Computed values

Crystal & Symmetry & System & Functional & Result \\
\hline
F4 Si1 & I-43m & - & HSE06+D3 & lowest zone-centre optic mode frequency (negative when imaginary) 107.5 cm^-1 \\
K2ScSbTe3S & Pm & -2.4% uniaxial strain along [001] & r2SCAN & elastic strain energy 2.450 meV atom⁻¹; uniaxial normal stress (compression negative) -1.014 GPa \\